We ran r2SCAN on interstitial-type O defect near the boundary of non-crystalline HfO2 on non-crystalline In2O3 (inside the amorphous In2O3 film, 2.3 Å off interface 2, +2 state bonded to 1 indium and 1 oxygen, -2 state bonded to 3 indium) (remark: one site in one model; the glass itself may hold the carrier; not converged with the cell's size; the same calculation in HSE06 missed its lab check) and found that its transition level above valence band of amorphous In2O3 (+1/0) is 0.54 eV.